Mg2C3 (space group Pnnm), N on C's site, site 4g at 0.21 0.88 0 / DD-RSH-CAM (remark: further charges may be stable) / (-/+) defect level above the top of the valence band 2.42 eV / (-/+) defect level below the bottom of the conduction band 0.55 eV
α-Al2O3, F_{O}-Ge_{Al} complex / HSE06 (remark: some electrons of F_O–Ge_Al(-3) may be the host's own; some electrons of F_O–Ge_Al(-4) may be the host's own) / (4-/3-) defect level above the top of the valence band 7.42 eV / (4-/3-) defect level below the bottom of the conduction band 0.69 eV
pyrite-type SnO2 (space group Pa-3), Sb on Sn's site / r²SCAN with HSE06 band edges / (0/+) defect level above the top of the valence band 2.56 eV / donor ionization energy (0/+) 0.01 eV [observed: SnO2 (P42/mnm): defect level below the conduction band = 0.035 eV (for Sb, donor)]
La2O2Se (space group P-3m1), Se vacancy / HSE06 / (+/2+) defect level above the top of the valence band 1.88 eV / (+/2+) defect level below the bottom of the conduction band 1.51 eV / (0/+) defect level above the top of the valence band 2.88 eV / donor ionization energy (0/+) 0.50 eV